[HSE06] a-Al2O3/a-InGaZnO4 stack, Zn atom (bonded to 1 H at 1.63 Å and 3 O at 1.97 to 2.03 Å; bonded to the added H; 5.9 Å into the amorphous InGaZnO4 from the interface) at an O vacancy with added 2 H (charge +2; 6.8 Å into the amorphous InGaZnO4 from the interface) in a stack (remark: one small model of the interface; includes a wider rearrangement of the stack; atoms move off their sites): IAO-derived net atomic charge q(Zn) in the ground state = 1.49 e
[PBEsol] alpha-cristobalite SiO2 (101) surface carrying 4.9 × 10¹⁴ single silanols/cm², band of the symmetric Hf-O stretch of O bonded to two Hf (mixed with the symmetric Hf-O stretch of OH bonded to two Hf; one mode per cell) at the reacting site after the step Hf-O-H* + HfCl4 → Hf-O-HfCl3* + HCl (earlier: HfCl4 binds at O-H and loses Cl as HCl, then H2O replaces the grafted group's Cl with OH, releasing HCl (three times)), simulation cell of 1.6 nm² (remark: the product may have lower forms): mean bond distance of the stretching bonds = 1.954 Å
[r2SCAN] SiC in P63mc, interstitial B at the Si core of the basal 90° Shockley partial, 4H polytype, Burgers vector 1/3⟨1-100⟩, line along ⟨11-20⟩, glide plane (0001), core structure: glide set, with the double-period reconstruction, one defect per 12.3 Å of line (remark: this method missed its lab check in Si; the clean core has a lower form, which was corrected for; the core shifts or is rebuilt, so it depends on the defects' spacing): dislocation binding energy for a Fermi level 0.48 eV above the valence band maximum, positive if attractive = 2.54 eV, dislocation binding energy for a Fermi level 2.4 eV above the valence band maximum, positive if attractive = 4.04 eV
[HSE06] wurtzite GaN in P6_3mc, Cd atom occupying a Ga lattice site complexed with a Sc atom occupying a Ga lattice site, charge 0, spin 1/2, about Cs symmetry, nucleus: Sc with 4 N at 2.04 to 2.07 Å, part of the defect, 5.2 Å from the atom with the most spin (remark: not checked against measurements): ⁴⁵Sc quadrupolar coupling constant C_Q = -8.53 MHz, quadrupole asymmetry parameter = 0.54
[HSE06] C interstitial near the SiO2/4H-SiC(11-20) interface, bonded to 1 C + 2 Si at q = +2 and 1 C + 3 Si at q = -2, 4H-SiC, 6.3 Å from interface 2 (remark: one site in one model; this method missed its lab check): effective correlation energy U_eff at charge state +1 = 0.70 eV, effective correlation energy U_eff at charge state 0 = 0.74 eV, effective correlation energy U_eff at charge state -1 = 0.45 eV
[HSE06] H interstitial in amorphous In-Ga-Zn-O (In:Ga:Zn = 5:1:3), independent structural model 1 with 168 atoms (remark: a learned potential made the glass; the activation energy is too high, to judge by measurements): long-range E_m from the lowest-energy site in the +1 charge state = 1.20 eV
[LAK on r2SCAN geometries] amorphous indium-zinc oxide (1:2 In:Zn), Zn atom (bonded to 4 O at 1.90 to 2.25 Å), quenched sample no. 7, free of defects (remark: such values missed their lab check; a learned potential made the glass): ⁶⁷Zn quadrupolar coupling constant C_Q = 39.8 MHz
[r2SCAN] amorphous indium-gallium oxide (1:1 In:Ga), O atom (neighbours Ga at 1.90 Å (which has 3 O), In at 2.10 Å (6 O), In at 2.17 Å (6 O); 2.13 Å from the defect) at an O vacancy (charge 0; the missing O was bonded to 1 In and 2 Ga; nearest metals Ga at 1.5 Å, Ga at 1.7 Å, In at 2.3 Å, In at 3.5 Å and In at 3.6 Å) (remark: not checked against measurements; a learned potential made the glass; with the core hole its sign may differ): initial-state O 1s core-level binding energy shift relative to the O average in the defect-free film = -0.42 eV, O 1s BE shift (initial state only, same atom, defective minus pristine) = -0.32 eV
[r2SCAN] Al2MgO4 in Fd-3m, spinel structure, sheared along [1-10] on (111), with the other stress components free to relax: volumetric strain at a shear strain of 21% = -1.7 %, volumetric strain at a shear strain of 24.5% = -2.2 %
[HSE06] interstitial H near the interface of Hf0.5Zr0.5O2/SiO2 on Si(001), 2.3 Å into the amorphous Hf0.5Zr0.5O2 from interface 2, the first interface of SiO2 with Hf0.5Zr0.5O2, bonded to 1 O at charge +1, bonded to 2 Hf at charge -1 (remark: one site in one model; shallow levels aren't counted; includes a wider rearrangement of the stack): energetically favored charge state with E_F at the VBM of silicon = 1 e, thermodynamically stable charge state for E_F at the Si CBM = -1 e
[r2SCAN] V_O–N complex near the a-HfO2/a-SiO2 interface, 5.5 Å deep in a-HfO2, measured from interface 1 (remark: one site in one model; a lower structure may be missing; not checked against measurements): defect passivation energy, N2 molecule reference, mid-gap Fermi level of amorphous HfO2 (negative = energy released) = 0.23 eV, reaction energy of passivation by NH3 with release of 3/2 H2, Fermi level at midgap of amorphous HfO2 (negative = exothermic) = 1.22 eV
[HSE06+D3(BJ)//r2SCAN+rVV10] Zn_4/β-Si3N4(10-10) with surface NH2 and NH densities of 4.5 and 4.5 nm⁻², respectively, before reaction with the surface (remark: the same calculation in r2SCAN+rVV10 missed its lab check; may include a change of the surface itself): heaped or upright minus flat-lying energy difference = -0.37 eV